Pd$_3$Sb$_4$Zr$_3$ (I$\bar{4}$3d, No. 220), (332)-oriented surface
functional: r²SCAN+rVV10
remark: may be polar
surface energy: 1.47 J/m2

Ga7Al24CrN32 (Cm), (021) surface
functional: r²SCAN
remark: may be polar
surface energy: 2.84 J/m2

Cu$_2$Pt$_3$ (R$\bar{3}$m, No. 166), (0001)-oriented surface
functional: r²SCAN
surface energy: 1.09 J/m2

Co$_2$Ge$_2$Y (I4/mmm, No. 139), (001)-oriented surface, no spin
functional: r²SCAN
surface energy: 1.48 J/m2